Computed values

wurtzite gallium mononitride, gallium-on-nitrogen antisite, charge +3, spin 1/2, about Cs symmetry, nucleus: Ga with 2 N at 2.13 Å and 3 Ga at 2.38 to 2.39 Å, part of the defect and with the most spin; PBEsol on HSE06 geometries (remark: this charge is never the stable one; the isotropic part lacks core polarization); Fermi contact term for ⁶⁹Ga 498 MHz; dipolar hyperfine coupling T(⁶⁹Ga) (A∥ = A_iso + 2T) 111 MHz